DFT results

Task: estimate the optB88-vdW//r2SCAN+rVV10 result for the reaction CH3S* → CH3* + S* at a full inhibitor layer of methanethiol (bound by MeSH → CH3S* + ½ H2; 6.1 per nm²) on clean Cu(111) surface (supercell area of 1.48 nm²) (remark: r2SCAN+rVV10 missed its lab check on layers' densities and losses; other bonds change too; the products may lie far above their lowest places).
Answer: reaction energy (to the adsorbed products) 0.63 eV

Task: estimate the r2SCAN+rVV10//rev-vdW-DF2 result for the reaction B2* → 2 B* on Si-terminated C54-TiSi2(111) (remark: not checked against measurements; the surface itself rearranges).
Answer: reaction energy (each species adsorbed separately) 0.20 eV

Task: estimate the rev-vdW-DF2 result for the reaction AlH(acac)* → AlH* + acac* on Al/Co-terminated CoAl(110) (acac: acetylacetonate) (remark: this method puts whole depositions too far uphill).
Answer: reaction energy (each species adsorbed separately) 1.03 eV

Q: What does r2SCAN+rVV10 give for the reaction CH3* + H* → CH4(g) (recombinative desorption) at the two atoms of one dimer (Ga-CH3 and P-H) on otherwise pristine GaP(001)-2×4 in the mixed-dimer model (surface supercell of 2.36 nm²) (remark: not checked against measurements; the surface rearranged as it relaxed)?
A: The reaction energy (to the separated products) is 0.18 eV, the reaction energy (to the adsorbed products, before desorption) is 0.05 eV and the desorption energy of the gaseous product is 0.13 eV.

Q: What does rev-vdW-DF2 give for the reaction IrI3(a) → IrI2(a) + I(a) on IrSi(011), Si termination, b < a < c axis convention (remark: this method puts whole depositions too far uphill)?
A: The reaction energy (each species adsorbed separately) is -0.44 eV.

Q: What does RPBE//rev-vdW-DF2 give for the reaction Ir(Cp)* + O* → Ir* + cyclo[CH(O)CHCHCHCH]* on Ir(111) (remark: this method puts whole depositions too far uphill)?
A: The reaction energy (each species adsorbed separately) is 1.66 eV.

Task: estimate the HSE06-D3(BJ)//r2SCAN+rVV10 result for the reaction Ge2H6 → GeH3* + GeH3* on buckled-dimer p(2×2) phase of the clean (100) face of germanium (supercell area of 1.28 nm²) (remark: not checked against measurements; other bonds change too).
Answer: reaction energy (from the separated reactants to the adsorbed products) -0.68 eV

Task: estimate the ωB97M-V//r2SCAN+rVV10 result for the reaction Br* + H* → HBr(g) (recombinative desorption) at two neighbouring atoms of a step's edge (C-Br and C-H) on otherwise H-terminated 4H-SiC(0001) with bilayer steps (surface supercell of 2.62 nm²) (remark: not checked against measurements).
Answer: reaction energy (to the separated products) 3.56 eV

Task: estimate the PBE0-D3(BJ) on r2SCAN+rVV10 geometries result for the reaction Hf-O + NH3 → Hf-NH2 + H-O of one molecule with one Hf-O bond in non-crystalline HfSiO4 (one typical site with d(Hf–O) = 2.07 Å, CN(attacked Hf) = 6 O, CN(leaving O) = 1 Si + 2 Hf, angles at O = 100° and 141° to this bond) (remark: the same calculation in r2SCAN+rVV10 missed its lab check on reaction energies; a learned potential made the glass; other bonds change too; the search is unsure in glasses with a metal; the attacked bond doesn't fully break).
Answer: reaction energy (from the free gas and the empty glass, negative if favourable) 0.55 eV

Q: What does r2SCAN+rVV10//rev-vdW-DF2 give for the reaction CCHCHCH(O)CC* → CCHCHCHO* + C2* on Mo(321) (remark: not checked against measurements)?
A: The reaction energy (each species adsorbed separately) is -0.76 eV.

Q: What does rev-vdW-DF2//r2SCAN+rVV10 give for the reaction O-H* + O-Si(OEt)3* → (O)2Si(OEt)2* + EtOH (later ligand exchange; following O-H* + Si(OEt)4 → O-Si(OEt)3* + EtOH; the grafted Si is bonded to one O of the surface) on hydroxylated (0001) surface of α-Al2O3 with a bridging OH density of 15.3 nm⁻² (surface supercell of 1.37 nm²) (remark: not checked against measurements)?
A: The reaction energy (to the separated products) is 1.00 eV, the reaction energy (to the separated products, at the best site found) is 0.93 eV, the reaction energy (to the adsorbed products, before desorption) is 0.33 eV and the desorption energy of the gaseous product is 0.68 eV.

Q: What does RPBE//rev-vdW-DF2 give for *CH2C(O)NC + *O → *CHC(O)NC + *OH on Ru(10-15) (remark: not checked against measurements)?
A: The reaction energy (each species adsorbed separately) is 0.85 eV.